DFT results

Q: What does DD-PBE0 on HSE06 geometries give for an interstitial Ir atom in monoclinic hafnium oxide (q = 0, S = 1/2, approximately C1 symmetry) (remark: this charge is never the stable one)?
A: The sum of Hf atomic spin populations is 0.08 electrons, the sum of Ir atomic spin populations is 0.57 electrons and the sum of O atomic spin populations is 0.35 electrons.